1. a-InGaZnO₄ at a low density of 5.53 g/cm³, O atom (of a hydroxyl; neighbours Ga at 1.90 Å (which has 4 O), Ga at 2.06 Å (5 O); H at 1.002 Å; 1.0 Å from the defect) at an O vacancy holding two H (charge +2; as one H on metal and a hydroxyl; the missing O was bonded to 1 Ga and 2 Zn; nearest metals Ga at 2.1 Å, Zn at 2.2 Å, Zn at 2.5 Å, Zn at 3.3 Å and Ga at 3.9 Å): DFT (r2SCAN) (remark: not checked against measurements; a learned potential made the glass; without the cell's charged background, about 0.2 eV higher per unit of positive charge; with the core hole its sign may differ) initial-state oxygen 1s core-electron binding energy minus its mean value in the film without defects 1.21 eV, initial-state chemical shift of the O 1s XPS binding energy from the same atom's defect-free value 1.36 eV